Computed values

HSE06 predicts that Ti2W2CN3 (Pmm2, #25) has a computed energy band gap of 0.00 eV.
SOGGA11 predicts that Na2SrSiO4 (I-42m, #121) (remark: doubtful: it relaxed to a cell whose proportions differ from the given one's by over 8%) has a computed energy band gap of 4.24 eV.